Calculated properties

SiF4 adsorbed on bare β-Si3N4(0001) (coverage 0.67 per nm², reacted: split into SiF3 (on N and Si) and F (on Si), 1 Si-F bond opened) was studied in ωB97M-V//r2SCAN+rVV10 (remark: not checked against measurements; the surface is metastable, as it has a lower form; other products may be lower), where its reactive adsorption energy from the gas (negative if exothermic) equals -4.14 eV.
Within r2SCAN+rVV10, MoO2Cl2 adsorbed on bare Ru(10-10) (coverage 1.09 per nm², reacted: split into MoO2Cl (on Ru) and Cl (on Ru), 1 Mo-Cl bond opened) (remark: this method missed its lab check; other products may be lower) is found to have a reactive adsorption energy from the gas (negative if exothermic) of -5.09 eV.
CF2 adsorbed on germanium (100)-(2×1) with one SH and one H on every dimer, the SH groups lined up on the same side of the row (coverage 0.78 per nm², reacted: CHF2 (with H from the surface, on Ge)) was studied in HSE06-D3//r2SCAN+rVV10 (remark: not checked against measurements; other products may be lower), where its reactive adsorption energy from the gas (negative if exothermic) equals -2.74 eV.
Ta(NtBu)(NEt2)3 adsorbed on hydroxylated rutile SnO2(110), with 4.7 terminal OH and 4.7 bridging OH per nm² (coverage 0.58 per nm², reacted: TaC16H40N4 (with H from the surface, on O)) was studied in r2SCAN+rVV10 (remark: not checked against measurements; depends on the slab's thickness; other products may be lower), where its reactive adsorption energy from the gas (negative if exothermic) equals -2.00 eV.
Within rev-vdW-DF2//r2SCAN+rVV10, SiH2Cl2 adsorbed on hydroxylated MgO(111) having 13.1 bridging OH/nm² (coverage 1.09 per nm², reacted: split into SiH2 (on O) and 2 × Cl (unbound), 2 Si-Cl bonds opened) (remark: not checked against measurements; other products may be lower) is found to have a reactive adsorption energy from the gas (negative if exothermic) of -0.95 eV.
SiMe3(NMe2) adsorbed on amorphous Ta2O5 with 4.7 OH per nm² (coverage 0.79 per nm², reacted: SiC5H16N (with H from the surface, unbound)) was studied in r2SCAN+rVV10 (remark: not checked against measurements; one small patch, and a learned potential made the glass; the surface is metastable, as it has a lower form; other products may be lower), where its reactive adsorption energy from the gas (negative if exothermic) equals -1.45 eV.
Within rev-vdW-DF2//r2SCAN+rVV10, the O2/GaP(110) adsorption system with a bare substrate (coverage 0.80 per nm², reacted: split into 2 × O (on Ga and P), 1 O-O bond opened) (remark: the same calculation in r2SCAN+rVV10 missed its lab check; other products may be lower) is found to have a reactive adsorption energy from the gas (negative if exothermic) of -4.62 eV.
XeF2 adsorbed on bare hexagonal La2O3(0001) (coverage 0.83 per nm², reacted: split into Xe (on La) and 2 × F (on La), 2 Xe-F bonds opened) was studied in rev-vdW-DF2//r2SCAN+rVV10 (remark: not checked against measurements; other products may be lower), where its reactive adsorption energy from the gas (negative if exothermic) equals -3.92 eV.
Within r2SCAN+rVV10, HCOOH/hydroxylated wz-ZnO(0001) with a bridging OH coverage of 5.6 nm⁻² (coverage 0.92 per nm², reacted: split into OH (on Zn) and CHO (on O and Zn), 1 C-O bond opened) (remark: not checked against measurements; the slab has an unscreened polarization field; other products may be lower) is found to have a reactive adsorption energy from the gas (negative if exothermic) of -2.20 eV.
GaEt3 adsorbed on bare θ-TaN(0001), ending in Ta (coverage 1.12 per nm², reacted: split into GaC4H10 (on Ta), C2H4 (on Ta) and H (on Ta), 1 Ga-C and 1 C-H bonds opened) was studied in vdW-DF2 (remark: the same calculation in r2SCAN+rVV10 missed its lab check; the surface is metastable, as it has a lower form; other products may be lower), where its reactive adsorption energy from the gas (negative if exothermic) equals -3.81 eV.
HBr adsorbed on bare Si(111), with adatoms and rest atoms (2×2) (coverage 0.65 per nm², reacted: split into Br (on Si) and H (on Si), 1 Br-H bond opened) was studied in rev-vdW-DF2//r2SCAN+rVV10 (remark: the same calculation in r2SCAN+rVV10 missed its lab check; other products may be lower), where its reactive adsorption energy from the gas (negative if exothermic) equals -2.47 eV.
SiMe3Cl adsorbed on GaN(10-10), with one OH on each top Ga and one H on each top N (coverage 1.01 per nm², reacted: split into SiC3H10O (with OH from the surface, unbound) and Cl (on Ga), 1 Si-Cl bond opened) was studied in ωB97M-V//r2SCAN+rVV10 (remark: not checked against measurements; other products may be lower), where its reactive adsorption energy from the gas (negative if exothermic) equals -1.33 eV.